[HSE] CdCu₂SiSSe₃ [No. 8]: lowest zone-center optical phonon frequency (negative if imaginary) = 52.29 cm⁻¹
[r²SCAN] Sn3Ge5 [P-4m2], +0.75% biaxial strain in the (110) plane: lowest zone-center optical phonon frequency (negative if imaginary) = 52.80 cm⁻¹
[r²SCAN] rock-salt TaC, -1% biaxial strain in the (110) plane: lowest zone-center optical phonon frequency (negative if imaginary) = 541.4 cm⁻¹
[BEEF-vdW] SnZr₃H [No. 221]: lowest zone-center optical phonon frequency (negative if imaginary) = 143.8 cm⁻¹
[r2SCAN+D3(BJ)] orthorhombic CuGeO₃ [No. 51], +1% biaxial strain in the (001) plane (remark: not the ground state; doubtful): lowest zone-center optical phonon frequency (negative if imaginary) = 51.50 cm⁻¹
[PET-OMat-S+D3(BJ) (machine-learned potential)] H₂AlI₅ [No. 1]: lowest zone-center optical phonon frequency (negative if imaginary) = 30.52 cm⁻¹
[GGA-PBEsol] CaB2ZrS3O3 [P1]: lowest zone-center optical phonon frequency (negative if imaginary) = 93.56 cm⁻¹, direction-averaged optical dielectric constant = 5.478, mean long-wavelength refractive index = 2.340
[PET-OMat-S (machine-learned potential)] TaSb₄ [No. 15]: lowest zone-center optical phonon frequency (negative if imaginary) = 44.81 cm⁻¹